DFT results

Sn₄S₇Se (P1)
functional: PBE+D3(BJ)
a: 3.691 Å
unit-cell edge length b: 6.390 Å
unit-cell parameter c: 12.23 Å

(100)-oriented CsRbGa₂S₄ surface (C2), 10.6 Å thick film
functional: PBE
ionization potential (IP): 5.08 eV

hcp aluminum (P6₃/mmc), substitutional In dopant, doped with 1.39% indium
functional: PBE
remark: doubtful
DOS within ~0.4 eV of E_F: 0.472 states/eV per atom

zinc-blende CdS (F-43m), (110) surface, 10.3 Å film
functional: PBE
calculated VBM–CBM gap: 1.60 eV
experiment: bulk CdS (zincblende, F-43m): band gap 2.4 eV (300 K, direct)

(110)-oriented rock-salt scandium mononitride surface, 12.7 Å thick film
functional: LDA
EA: 3.55 eV

ZrSi₄GeN₈ (I4̄)
functional: PBE
remark: doubtful: the cell and its end members may not have kept one structure
Si₂GeN₄–ZrSi₂N₄ mixing energy (I4̄2d endmembers as reference): 68.18 meV atom⁻¹

copper cobalt sulfide (CuCo₂S₄) (Fd3̄m), Si at the Co position, doped with 12.5% silicon
functional: PBEsol
DOS within ~0.4 eV of E_F: 0.452 states/eV per atom

Be₄Te₃Se (P4̄3m), As at the Te position, on 1 of 12 sublattice sites
functional: LDA
remark: doubtful: it includes the strain energy of another functional's geometry
energy of substitution: 1.08 eV

tungsten mononitride (WN) (P6₃mc)
functional: PBE
a: 2.916 Å
unit-cell parameter c: 6.454 Å
ρ: 13.83 g/cm3
⟨d_NN⟩: 2.004 Å
minimum distance between any two atoms: 2.004 Å
experiment: WN (phase not stated): density 15940 kg/m³, or 15.94 g/cm³

γ-cobalt(II) orthosilicate
functional: PBEsol
formation energy per atom: -1.62 eV per atom
experiment: Co2SiO4 (Pnma): formation enthalpy -353 kcal/mol, or -2.19 eV/atom (single crystal, 298 K)

theta-aluminum oxide (C2/m)
functional: PBEsol
remark: doubtful: it includes the strain energy of another functional's geometry
formation energy per atom: -3.05 eV per atom
experiment: Al2O3 (corundum, R-3c): formation enthalpy -1675.7 kJ/mol, or -3.4735 eV/atom (single crystal, 298.15 K, combustion calorimetry)

(100)-oriented FeCoB₂ surface (Pmn2₁), 7.5 Å thick film
functional: PBEsol
surface energy γ: 3.41 J m⁻²

HfZrS₃Se (Cm), ultrathin sheet, 2L
functional: LDA
calculated smallest direct gap: 0.612 eV

BeSnP₂ (I4̄2d)
functional: PBE
ρ: 3.913 g/cm3
⟨d_NN⟩: 2.283 Å
a: 5.429 Å
unit-cell parameter c: 10.92 Å
mean bond length at the Be site for 4-fold coordination: 2.197 Å

molybdenum mononitride (MoN) (P6₃/mmc)
functional: PBE
DOS within ~0.4 eV of E_F: 0.418 states/eV per atom

Pd4S (P-421c), (100) surface, 7.8 Å film
functional: PBE
⟨d_NN⟩: 2.273 Å
extent of the slab's atomic coordinates along the surface normal: 6.991 Å
minimum distance between any two atoms: 2.207 Å

(101̄0)-oriented Re₂N surface (P6₃/mmc), 4.9 Å thick film
functional: PET-OMat-S (machine-learned potential)
surface energy γ: 1.81 J m⁻²

HgSnN2 (R3m), (11-20) surface, 5.4 Å film
functional: PBE
EA: 4.95 eV

Mg2SSe (P3m1), (11-20) surface, 12.5 Å film
functional: PBE
EA: 3.33 eV

BaSn5, (11-20) film, about 8 Å thick, with Au for the outermost Sn
functional: PBEsol
remark: doubtful
DOS within ~0.2 eV of E_F: 0.418 states/eV per atom

boron nitride (BN), ultrathin sheet, +1.6% in-plane biaxial strain
functional: optB88-vdW
EA: 1.54 eV

TeSe (P4/mmm), (001) surface, 9.4 Å film
functional: MS2
DOS within ~0.2 eV of E_F: 0.516 states/eV per atom

Au₂AlGa₃ (Pn3̄m)
functional: SevenNet-l3i5 (machine-learned potential)
formation energy per atom: -0.28 eV per atom

Al₄As₃P (P4̄3m)
functional: RPBE
cell volume per atom: 23.3 Å^3/atom